First-principles data

We ran WC on fluorite-type platinum dialuminide and found that its electronic density of states near the Fermi level (within about 0.2 eV) is 0.392 states/eV per atom and its mean Fermi speed is 9.925 10⁵ m/s. We ran GGA-PBEsol on half-Heusler CoNbSb in F-43m and found that its electronic density of states near the Fermi level (within about 0.2 eV) is 1.533 states/eV per atom, its mean Fermi speed is 2.082 10⁵ m/s, its isotropic shear modulus μ (Hill approximation) is 66.33 GPa, its E_Hill is 176.6 GPa, its c11 is 293.3 GPa and its c12 is 115.2 GPa.